Simulation summary

orthorhombic CsHg2GaTe4 (I222), (001)-oriented surface, 18.9 Å film / PBEsol+D3 (remark: doubtful: it includes the strain energy of another functional's geometry) / surface formation energy: 0.26 J m⁻²
rhombohedral RbTlI2 (R-3m), (10-10)-oriented surface, 8.7 Å film / optB86b-vdW (remark: doubtful: it includes the strain energy of another functional's geometry) / surface formation energy: 0.28 J m⁻²
hexagonal ZrPo (P6_3/mmc), (10-10)-oriented surface, 13.0 Å film / BLYP (remark: doubtful: it includes the strain energy of another functional's geometry) / surface formation energy: -0.19 J m⁻²
monoclinic Cu2HfS3 (C2/m), (110)-oriented surface, 10.8 Å film / DFT-r2SCAN / surface formation energy: 0.62 J m⁻²
monoclinic LiBaGaP2 (C2/m), (100)-oriented surface, 5.4 Å film / DFT-r2SCAN / surface formation energy: 0.95 J m⁻²
tetragonal FeRh2Al3 (P4/mmm), (110)-oriented surface, 4.1 Å film / PET-OMat-S (machine-learned potential) / surface formation energy: 1.82 J m⁻²
monoclinic Sc2Cr2CSi2 (C2/m), (010)-oriented surface, 8.6 Å film / HISS (remark: doubtful: it includes the strain energy of another functional's geometry) / surface formation energy: 2.38 J m⁻²
orthorhombic VWMoGe6 (Fmm2), (100)-oriented surface, 9.3 Å film / MS0 (remark: doubtful: it includes the strain energy of another functional's geometry) / surface formation energy: 1.87 J m⁻²
orthorhombic CoPt6Ni5 (Cmmm), (010)-oriented surface, 11.4 Å film / EAM (force field) / surface formation energy: 2.49 J m⁻²
monoclinic Pt3Si, (010)-oriented surface, 11.7 Å film / DFT-r2SCAN / surface formation energy: 1.81 J m⁻²
rhombohedral La3P2 (R-3m), (11-20)-oriented surface, 6.2 Å film / PET-OMAD-S (machine-learned potential) / surface formation energy: 0.81 J m⁻²
orthorhombic LaTaN2O (Pbcm), (010)-oriented surface, 5.6 Å film / SevenNet-l3i5 (machine-learned potential) / surface formation energy: 1.04 J m⁻²